Computed values

K5AgSe3 (P-62m)
functional: PET-MAD-S 1.6 (machine-learned potential)
lowest zone-centre optic mode frequency (negative when imaginary): 34.06 1/cm